Calculated properties

- gaseous Ru(CO)4(N2), name: tetracarbonyl(dinitrogen)ruthenium: G0W0@ωB97X-D3(BJ)//ωB97X-D3(BJ) (remark: not checked against measurements) electron binding energy of occupied level 1, numbered downward from the highest with degenerate levels taken together 8.3 eV, electron binding energy of occupied level 2, numbered downward from the highest with degenerate levels taken together 10.1 eV, electron binding energy of occupied level 3, numbered downward from the highest with degenerate levels taken together 15.1 eV, electron binding energy of occupied level 4, numbered downward from the highest with degenerate levels taken together 15.8 eV, electron binding energy of occupied level 5, numbered downward from the highest with degenerate levels taken together 16.3 eV, electron binding energy of occupied level 6, numbered downward from the highest with degenerate levels taken together 16.9 eV
- ferroelectric orthorhombic HfO2, Sc_Hf-N_O associate, charge +3, spin 1/2, on the O site with 3 Hf at a mean 2.10 Å, about C1 symmetry, nucleus: Hf with 7 O at 2.08 to 2.30 Å, 3.05 Å from the atom with the most spin: DD-PBE0 on HSE06 geometries (remark: the electron may be partly the host's own) net unpaired spin inside the atomic Voronoi polyhedron 0.010 electrons
- amorphous mixed oxide of indium, gallium and zinc in the atomic proportions 1:3:2, O atom (neighbours Ga at 1.83 Å (which has 4 O), Zn at 1.97 Å (4 O), In at 2.20 Å (6 O)), sample 8, generated by quenching, no defect introduced, smeared by 1 eV, energy axis anchored to the peak position measured for ZnO: r2SCAN with half a core hole (remark: such values missed their lab check; a learned potential made the glass) oxygen K-edge XAS onset (0.25 Mb cross-section threshold) 531.60 eV, O K-edge XAS centroid (528–548 eV) 538.71 eV, E_peak (O K-edge XAS, peak 1 of 3) 533.4 eV, O K-edge XAS peak position (peak 2 of 3) 537.5 eV, energy of the 3rd of 3 absorption maxima at the oxygen K edge 542.8 eV
- Q³ α-cristobalite SiO2(101) surface (4.9 SiOH nm⁻²), band of the skeletal bend at CH bonded to two C and Ir (mixed with the rock of CH2 bonded to two C; the highest in wavenumber of 4 such; one mode per cell) at the reacting site after the step O-H* + Ir(MeCp)(chd) → O-Ir(chd)* + MeCpH (chd = 1,3-cyclohexadiene), 1.6 nm² surface cell: r2SCAN+rVV10 (remark: the product may have lower forms) weight of the assigned motion in the band 26 %
- MgZnO2 in space group Pmc2₁ doped to 2.6×10²¹ cm⁻³ with Sb on the Mg sublattice (12.5% of sites), long-range-ordered alloy, q = 0 dopant with periodic images, r2SCAN lattice of the undoped host, site point group m, no SOC: HSE06 on r2SCAN geometries (remark: not checked against measurements; the host is distorted throughout the cell; another form is close in energy, and other methods may prefer it) mean energy of the minority-spin Sb p level in the conduction band (above the valence band edge) 5.44 eV, bottom of the minority-spin Sb p level in the conduction band (above the valence band edge) 4.79 eV, top of the minority-spin Sb p level in the conduction band (above the valence band edge) 6.19 eV, filling of the minority-spin Sb p level in the conduction band 0.0 %, share on Sb of the minority-spin Sb p level in the conduction band 41 %
- AlH(CH3)2* → Al(CH3)2* + H* on Al/Cu-terminated η2-CuAl(001) (axes b < c < a): RPBE//rev-vdW-DF2 activation barrier relative to the adsorbed reactant 0.75 eV, TS energy vs. gas-phase reactant -0.28 eV
- Si4O5N2-covered Si(001), O atom (bonded to 2 Si at 1.65 to 1.67 Å with an angle of 143°; 2.4 Å from the defect's centre; 0.4 Å into the Si from the interface) at interstitial H (charge 0; spin moment 1 μB; at the interface) in a stack: PBEsol ΔSCF on HSE06 geometries (remark: atoms' shifts narrowly missed their lab check; one small model of the interface; atoms move off their sites) O 1s initial-state shift referenced to the same atom without the defect 0.34 eV, final-state component of the O 1s CLS vs. the same atom in the defect-free cell -0.10 eV
- the reaction Ir(CH2CHCH2)3* → Ir(CH2CHCH2)2* + CH2CHCH2* on Ir(211) precovered with 5.5 H per nm², 1.82 nm² cell: RPBE//rev-vdW-DF2 activation barrier relative to the adsorbed reactant 0.16 eV, transition-state destabilisation relative to the clean surface, both energies referenced to the gas (positive = less stable) 2.20 eV
- orthorhombic ZrSi2 [Cmcm], C_i defect, lowest-energy site, C coordinated by 3 Si and 2 Zr, C referenced to diamond: DFT-r2SCAN (remark: not checked against measurements) energy of solution ΔE_sol (ZPE not included) 2.67 eV
- non-crystalline Ga-Zn oxide of metal composition Ga:Zn = 1:1, Ga atom (bonded to 4 O; 3.70 Å from the defect) at an O vacancy with one H 2.4 Å away (charge -1; as H on metal; the missing O was bonded to 1 Ga and 2 Zn; the metals nearest to the vacant site are Ga at 1.4 Å, Zn at 1.6 Å, Zn at 1.7 Å, Ga at 3.3 Å and Ga at 3.4 Å): DFT-r2SCAN (remark: not checked against measurements; a learned potential made the glass; metals trap two of the electrons; without the cell's charged background, about 0.2 eV higher per unit of positive charge; with the core hole its sign may differ) Ga 1s binding energy shift without final-state effects, relative to the Ga average in the defect-free film -0.29 eV, initial-state contribution to the Ga 1s binding energy shift, referenced to the same atom with no defect present -0.21 eV
- reaction Ti(CH3)2Cp2* → Ti(CH3)Cp2* + CH3* on Si-terminated C54-TiSi2(111) precovered with 2.8 (Cp) per nm², supercell area of 1.82 nm²: harmonic transition-state theory on rev-vdW-DF2 (remark: this method missed its lab check on clean surfaces' barriers; no saddle, and the path may rise further; may be too fast, as any rise to the separated fragments isn't counted) decadic logarithm of the forward rate coefficient in s⁻¹ at 200 °C 10.1, decadic logarithm of the forward rate coefficient in s⁻¹ at 300 °C 10.4, decadic logarithm of the forward rate coefficient in s⁻¹ at 400 °C 10.7
- an α-In2Se3-type monolayer of In2SeTe2 (Te-In-Se-In-Te from the bottom), uniform polarization reversal at fixed lattice, starting with the fourfold metal below and sixfold above, s is the path length over all atoms: r2SCAN+rVV10 (remark: not checked against measurements) E(s) − E(0) at s = 0.29 Å 5.7 meV per 5-atom cell, E(s) − E(0) at s = 0.58 Å 17.4 meV per 5-atom cell, E(s) − E(0) at s = 0.88 Å 35.9 meV per 5-atom cell, E(s) − E(0) at s = 1.18 Å 56.9 meV per 5-atom cell, E(s) − E(0) at s = 1.48 Å 76.0 meV per 5-atom cell, E(s) − E(0) at s = 1.78 Å 91.8 meV per 5-atom cell